Calculated properties

crystal & space group & system & functional & remark & result \\
\hline
MnS & Cmc21 & neutral S vacancy, 32-atom cell, S-rich & DFT (PBE) & - & defect formation energy 3.7 eV \\
PtCoGeSi & P4mm, no. 99 & (110) surface, film 4.6 angstroms in thickness & vdW-DF-C09 & - & work function Φ 5.0 eV \\
MnRhP4 & P2/m & (110) surface, 9.7 Å film & DFT (r2SCAN) & doubtful & surface formation energy 1.1 J/m^2 \\
orthorhombic dicobalt silicide & - & (001) surface, film 7.0 angstroms in thickness & CHGNet 0.3.0 (machine-learned potential) & - & surface formation energy 1.8 J/m^2 \\
YTeF & R3̄m, no. 166 & - & DFT (PBEsol) & - & unit-cell parameter a 4.093 angstrom; lattice constant c 29.33 angstrom; density ρ 5.513 g/cm³; ⟨d_NN⟩ 2.684 angstrom; minimum nearest-neighbour distance 2.376 angstrom \\
InGa₃N₂As₂ & Pm, no. 6 & - & SevenNet-l3i5 (machine-learned potential) & - & average volume per atom 18 Å^3/atom \\
TiWAl intermetallic & Fmm2, no. 42 & - & WC & - & density of states within about 0.2 eV of the Fermi energy 0.803 states/eV per atom \\
BiSb₃Se₂Te₄ & Cm, no. 8 & 2D sheet, 2 monolayers & MACE-MPA-0+D3(BJ) (machine-learned potential) & - & energy of cleavage 0.4 J/m^2 \\
HfTiBN & R3m, no. 160 & - & RPBE & doubtful: it includes the strain energy of another functional's geometry & formation enthalpy -1.0 eV per atom \\
chalcopyrite BeSnAs₂ & - & (110) surface, film 11.9 angstroms in thickness & DFT (PBEsol) & - & surface formation energy 0.8 J/m^2 \\
Sn4S5Te2Se & Cm & - & SevenNet-l3i5 (machine-learned potential) & - & K_0 28 GPa \\
HfZrN2 & P4/nmm & C substituting for N (next to 5 Hf and 1 Zr), 1 in 16 & SevenNet-l3i5 (machine-learned potential) & - & substitution energy E_sub 1.3 eV \\
TiSiC2 & R3m & neutral Ti vacancy, 28-atom cell, from the pure elements & PET-OMat-S (machine-learned potential) & - & defect formation energy 6.9 eV \\
SnC₃O₈ & C2, no. 5 & - & HSE06@PBE & - & calculated widest DOS gap near the Fermi level E_F 4.810 eV; calculated HOMO-LUMO energy gap ΔE_HL 4.810 eV \\
K₄AgAuAs₂ (potassium silver gold arsenide) & C2/m, no. 12 & - & DFT (PBEsol) & - & K_0 23 GPa \\
LaYCl₆ (lanthanum yttrium chloride) & P6̄, no. 174 & - & DFT (r2SCAN) & - & calculated band gap 4.5 eV \\
fluorite-type nickel disilicide & - & Bi_Si defect, doped with 25% bismuth & DFT (PBE) & - & unit-cell parameter a 5.842 angstrom; average bond length at the dopant site (4 nearest neighbors) 2.687 angstrom; ΔV_atom/V_atom 23.10 % \\
WSSe & P3̄m1, no. 164 & 2D sheet, 1L & PBE+D3(BJ) & - & energy of cleavage 0.6 J/m^2 \\
Hf₂SnS₆ (hafnium tin sulfide) & C2/m, no. 12 & - & rSCAN & doubtful: it includes the strain energy of another functional's geometry & formation enthalpy -1.4 eV per atom \\
La₂NiSi₃ (lanthanum nickel silicide) & P6̄m2, no. 187 & neutral Laᵢ defect, 24-site supercell & DFT-LDA & - & density of states within about 0.4 eV of the Fermi energy 0.601 states/eV per atom \\
Rb₃CsCl₃I & Pm3̄m, no. 221 & Se_I defect, 1 in every 4 substituted & DFT (PBE) & - & total spin moment per cell 0.998 μ_B; largest on-site spin moment 0.486 μ_B \\
Fe₄Si₃Ge & R3, no. 146 & neutral Fe_Si defect, 32-atom supercell, referenced to the pure elements & r2SCAN+rVV10 & doubtful: it includes the strain energy of another functional's geometry & defect formation energy 0.4 eV \\
Ta₃NbO₁₀ (tantalum niobium oxide) & Cm, no. 8 & - & DFT-LDA & - & average volume per atom 13 Å^3/atom \\
Ti₂NbAl₃ intermetallic & P3̄m1, no. 164 & - & LDA (VWN) & - & calculated band gap 0.0 eV \\